First-principles data

r²SCAN gives CoCu5Pd3 (Imm2) (at 20 GPa) (remark: doubtful: the run may have ended in a false, metastable or unconverged electronic or spin state) a density of states N(E) averaged over approximately EF ± 0.2 eV of 0.567 states/eV per atom, a spin polarization P close to the Fermi level of -49.43 % and a largest atomic spin magnetic moment of 1.992 Bohr magnetons.
GGA-PBEsol predicts that SiTe2 (I4/mcm) (remark: doubtful) has a density of states N(E) averaged over approximately EF ± 0.2 eV of 0.425 states/eV per atom.
HSE gives SrCuO2 (Cmcm) a density of states N(E) averaged over approximately EF ± 0.2 eV of 0.108 states/eV per atom.
LDA gives Cu7Au2 intermetallic (P-31m) a density of states N(E) averaged over approximately EF ± 0.2 eV of 0.274 states/eV per atom.
SG4 gives Nb5Au (C2/m) a density of states N(E) averaged over approximately EF ± 0.2 eV of 0.955 states/eV per atom.
r²SCAN gives hafnium zirconium selenide (Hf5ZrSe3) (R3) (keeping the Hf5ZrS3 lattice) a density of states N(E) averaged over approximately EF ± 0.2 eV of 0.246 states/eV per atom, a Voigt–Reuss–Hill shear modulus of 55.03 GPa, a Young's modulus E in the Hill approximation of 148.8 GPa, an elastic stiffness constant C11 of 213.9 GPa, an elastic stiffness constant C12 of 126.4 GPa and an elastic stiffness constant C13 of 139.4 GPa.
HSE gives RaIrPtSe6 (P312) a density of states N(E) averaged over approximately EF ± 0.2 eV of 0.536 states/eV per atom.
rSCAN predicts that MoB3 (R-3m) has a density of states N(E) averaged over approximately EF ± 0.2 eV of 0.114 states/eV per atom.
M11-L predicts that Sc5Sb4Se (I4/m) (ε_[100] = +1.5%, uniaxial) has a density of states N(E) averaged over approximately EF ± 0.2 eV of 0.353 states/eV per atom.
GGA-PBEsol predicts that La2Pd2Tl intermetallic (P4/mbm) (at 3 GPa) (remark: doubtful) has a density of states N(E) averaged over approximately EF ± 0.2 eV of 0.540 states/eV per atom.
HSE predicts that ZrIrAl intermetallic (P-62m) (keeping the ZrIrSn lattice) has a density of states N(E) averaged over approximately EF ± 0.2 eV of 0.500 states/eV per atom.
r²SCAN gives ZrNbV2N4 (P4/mmm) a density of states N(E) averaged over approximately EF ± 0.2 eV of 0.503 states/eV per atom, a spin polarization P close to the Fermi level of 40.69 % and a largest atomic spin magnetic moment of 1.882 Bohr magnetons.